Simulation summary

We ran r²SCAN+rVV10 on Ge₂Sc₂Te₅ in #12 and found that its volume is 28.4 Å³/atom.
When the (100) surface of Zr4TaWTc4C5 in Pmmn is calculated with r2SCAN, the workfunction is 4.11 eV.
We ran PBEsol on NiAs-type BiRh and found that its logarithmic average frequency of the Eliashberg function α²F(ω) with spin-orbit effects is 8.3 meV, its London magnetic penetration depth of the defect-free crystal with spin-orbit coupling (SOC) is 48 nm, its coherence length ξ of the defect-free superconductor with spin-orbit interaction is 97 nm, its superconducting gap anisotropy on the Fermi surface including spin-orbit coupling is 52 % and its λ⟨ω²⟩ with SOC is 125 meV².
We ran r²SCAN+rVV10 on the (100) face of Ca₄P₂Te in #122 (remark: may be polar) and found that its E_surf is 1.03 J/m².
We ran r2SCAN on AlAu₃O₄ in #2 and found that its ΔHf is -1.04 eV per atom.
When the (10-13) face of OZr₃ in #180 is calculated with r2SCAN, the E_surf is 1.83 J/m².
When In₂N₄Sr₃ in #15 (NSP calculation) is calculated with r2SCAN, the volume is 17.8 Å³/atom.
We ran r²SCAN+U on Mg(VO)2(PO4)2 in C2/m and found that its volume is 11.7 Å³/atom.
When CaCN2 in R-3m is calculated with G0W0 from r²SCAN, the G0W0-corrected r2SCAN minimum direct band gap is 6.61 eV and the r2SCAN-based G0W0 direct–fundamental gap difference is 0.68 eV.
When NaO₄SiYb in #62 is calculated with r2SCAN, the elastic shear modulus is 52 GPa and the elastic modulus is 134 GPa.
When Ni2InSb3 in P21/m is calculated with r²SCAN+rVV10, the volume is 20.7 Å³/atom.
When Al₂BeLa₄O₁₂Si in #139 is calculated with HSE06, the volume is 10.4 Å³/atom.
When PtTe₅TiY in #11 is calculated with r²SCAN+rVV10 (remark: the magnetic order is undecided), the net magnetization is 0.01 μB per atom.
When the (0001) face of Co₆GaGe in #187 is calculated with r2SCAN, the E_surf is 1.39 J/m².
We ran r2SCAN on the (111) face of caesium silver antimony chloride double perovskite and found that its E_vac − E_VBM is 5.23 eV.
We ran r²SCAN+U+rVV10 on NiH₆C₄O₆ in #14 and found that its crystallographic density Dx is 2.38 g/cm3 and its energy relative to the most stable decomposition products is 146 meV atom⁻¹.